DFT results

Formula & Space group & Functional & Result \\
\hline
Hf2Ta4C3P3 & C2/c & r²SCAN & elastic stiffness C46 0.2 GPa \\
monoclinic Sr2Mg3Ir2 & C2/m, no. 12 & r²SCAN & elastic stiffness C11 82.7 GPa; elastic stiffness C12 26.7 GPa; elastic stiffness C13 34.5 GPa; elastic stiffness C22 96.6 GPa; elastic stiffness C23 59.6 GPa; elastic stiffness C33 85.8 GPa \\
monoclinic Pt2InSi2 & C2/m, no. 12 & r²SCAN & elastic stiffness C44 51.5 GPa; elastic stiffness C55 49.5 GPa; elastic stiffness C66 51.8 GPa; elastic stiffness C15 -0.8 GPa; elastic stiffness C25 -11.4 GPa; elastic stiffness C35 -20.7 GPa \\
orthorhombic indium(I) chloride & Cmcm, no. 63 & r2SCAN+rVV10 & elastic stiffness C44 13.1 GPa; elastic stiffness C55 18.4 GPa; elastic stiffness C66 8.0 GPa \\